Calculated properties

| Compound | Symmetry | System | Functional | Remark | Result |
|---|---|---|---|---|---|
| (210) twin boundary in monoclinic HfO2 | - | - | r2SCAN | a lower structure may exist | site-to-nucleus distance of the largest interstitial site 2.10 angstrom |
| the third intermediate in the aqueous cleavage of the Ge-O bond of Ge(OH)2F-OSiH3 (a cluster model of SiGe's oxide) by HF | - | 3 further explicit waters, etchant at 1 mol/L, associative path; at this point: adduct | B3LYP-D4/C-PCM | - | internuclear distance of the scissile Ge–O bond to the leaving group 1.880 angstrom |
| HfCl4 on the (0001) face of low-quartz SiO2 bearing 9.7 geminal silanol groups per nm² | - | undissociated, 0.70 molecules/nm² | r2SCAN+rVV10 | - | net QTAIM charge of the adsorbate -0.05 e; vacuum level shift upon adsorption 0.77 eV |
| C11b MoSi2 | - | B-for-Si substitution | RPBE | not checked against measurements | V_rel -6.0 Å3; strain derivative of the formation energy under tensile biaxial strain in the (001) plane 164 meV/%; ∂E_form/∂ε for [100] uniaxial loading with free lateral relaxation, tensile strain positive 62 meV/% |
| CH3NCH2* on Al-terminated Al3Ta(110) | - | - | r2SCAN+rVV10//rev-vdW-DF2 | the same calculation in rev-vdW-DF2 missed its lab check | adsorption energy E_ads (negative = bound) -1.65 eV; formation energy relative to CH4(g), NH3(g) and H2(g) 1.84 eV |
| tetragonal intermetallic Ru2Al3 | I4/mmm | off-center O on Al's site, Wyckoff position 4e (Al) | PBEsol | not checked against measurements | ΔE_f relative to the most stable O site (Ru-rich limit set by E_f = 0 for a native defect) 0.48 eV; ΔE_f relative to the most stable O site (Al-rich limit set by E_f = 0 for a native defect) 3.47 eV; ΔE_f relative to the most stable O site (midpoint chemical potentials) 1.65 eV |
| amorphous Al2O3 with 7.2×10¹⁴ OH/cm² | - | reaction SiMe2(C2H4CF3)(NMe2) → SiMe2(C2H4CF3)* + NMe2* (SiMe2(C2H4CF3)(NMe2) = (dimethylamino)dimethyl(3,3,3-trifluoropropyl)silane), lateral cell area: 1.11 nm² | rev-vdW-DF2//r2SCAN+rVV10 | not checked against measurements; one patch of a glass that a learned potential made; other bonds change too; the slab has a lower form | ΔE_rxn (separated reactants → adsorbed products) 0.21 eV |
| O at the coincidence interface of Ir(111) with two sheets of graphene | - | one solute atom per 0.83 nm², matched at 13:16 surface cells, rotated by 13.9°, graphene strained by -0.5% and -0.5% | rev-vdW-DF2 | the same calculation in r2SCAN missed its lab check; an idealized interface, with no sites tried inside the graphene | segregation-induced change in the ideal work of separation per solute atom left on the graphene side (Rice-Wang, negative = embrittling) 2.71 eV |
| [Sb(H2PO4)(OH)2(H2O)2] in water | - | roughly square pyramidal, singlet, ligand bound by 1 phosphoryl O, protonated at phosphoryl O ×2; ligand, in any protonation state: phosphate | ωB97M-V/SMD//B3LYP-D4 with no outer waters | - | intrinsic atomic orbital partial charge on antimony 1.65 e; IAO-derived net charge of bound H2PO4 -0.88 e; mean q_IAO per OH ligand -0.48 e; mean q_IAO per H₂O ligand 0.09 e; maximum hydrogen IAO charge 0.428 e |
| OsSi in the amorphous state | - | melt-and-quench method | PBEsol | not fully relaxed; a learned potential made the glass | d_min(Os–Os) 2.37 angstrom; d_min(Os–Si) 2.27 angstrom; d_min(Si–Si) 2.35 angstrom |
| the gas-phase reaction PtHMe(cod) → Pt(cod) + CH4 | - | cod: 1,5-cyclooctadiene | ωB97M(2)//PBE0-D3(BJ) | not checked against measurements; the saddle lies below the separated products | H_TS − H_reactants at 298 K, single step 118.0 kJ/mol |
| hexagonal Ru | P63/mmc | free-standing 3.05 nm thick (10-10) film, 26-atomic-layer slab, both surfaces Ru-terminated and cut 0.78 Å above the next layer, T = 300 K, transport along [1-210], projected onto atomic spheres | r2SCAN | magnetic here, unlike the bulk, perhaps spuriously; functionals differ widely on its moments | relative surface-state contribution to the ballistic conductance (states with over 75% weight within 5 Å of the surface) 7 % |
| the gas-phase ligand exchange BCl3 + BH3 → BHCl2 + BH2Cl | - | - | CCSD(T)//ωB97X-D3(BJ) | not checked against measurements | enthalpy change at 298 K from the separated reactants to the singlet activated complex of step 2 of 2 -12.9 kJ/mol |
| the reaction CH2CHCH2* → CH2CH* + CH2* on Co/Si-terminated CoSi(100) | - | - | rev-vdW-DF2 | not checked against measurements | reaction energy with each species adsorbed separately 0.40 eV |
| aqueous reaction CH3COOH + Ga(OH)2(AsH2)(H2O) → Ga(OH)2(OC(O)(CH3))(H2O) + AsH3 | - | undissociated species, c = 1 mol/L, pure H2O as implicit solvent only | DLPNO-CCSD(T)/CBS//B3LYP-D4 plus ωB97M-V/SMD solvation | checked against only a few measurements | reaction free energy at 25 °C -13.6 kJ/mol |
| a-In–Ga–Zn–O with cation ratio In:Ga:Zn = 2:2:1 | - | In atom (bonded to 6 O; 3.34 Å from the defect) at interstitial H (charge +1; as a hydroxyl; nearest metals Zn at 2.5 Å, Zn at 2.6 Å, Ga at 2.7 Å, In at 2.7 Å and In at 2.9 Å) | r2SCAN | such values missed their lab check, which had only other elements; a learned potential made the glass | ¹¹⁵In NQCC (C_Q) 116 MHz; quadrupolar asymmetry parameter η_Q 0.37 |